clean surface of Al$_2$O$_3$ in the amorphous phase, B atom (in BCl2; bonded to 2 Cl, and to 2 O of the surface) of reacted BCl3 (split into BCl2 (on Al and O) and Cl (on Al)), coverage 0.90 per nm² by r²SCAN+rVV10 (remark: one small patch, and a learned potential made the glass; other products may be lower) => minimum B–Cl bond length 1.79 Å, longest B–Cl bond length 2.07 Å, distance from B to the nearest surface O atom 1.44 Å, longest B–O bond length to the surface 1.47 Å, z − z(top heavy atom of the adsorbate-free surface) 0.8 Å
hydroxylated (001) face of monoclinic-phase HfO$_2$ bearing 7.6 bridging OH groups per square nanometer, B atom (bonded to 3 Cl, and to O of the surface) of intact adsorbed BCl3, coverage 0.95 per nm² by r²SCAN+rVV10 => minimum B–Cl bond length 1.86 Å, longest B–Cl bond length 1.97 Å, bond length between adsorbate B and surface O 1.41 Å, z − z(top heavy atom of the adsorbate-free surface) 1.3 Å